Pd2 Zr1 in #71 | r2SCAN+rVV10 | average volume per atom: 16.9 Å³/atom
O12 S2 Sc2 Se1 in #7 | r2SCAN+rVV10 | magnetic moment per atom: 0.00 μ_B/atom
Pt1 Rh1 Sr6 in #163 | r2SCAN meta-GGA | average volume per atom: 41.7 Å³/atom
Ge4 O9 Sr1 in #5 | Boltzmann equation in r2SCAN | fraction of the phonon thermal conductivity carried by interband tunneling at 300 K (r2SCAN BTE): 6.81 % | κph anisotropy ratio (max/min, 300 K, r2SCAN-BTE): 2.09 | lattice thermal conductivity along the least conductive direction at 300 K (BTE, r2SCAN): 3.72 W/m·K | average frequency-normalised phonon linewidth at 300 K (Boltzmann transport, r2SCAN): 1.57 % | r²SCAN-calculated mean κph at 300 K: 5.31 W/m·K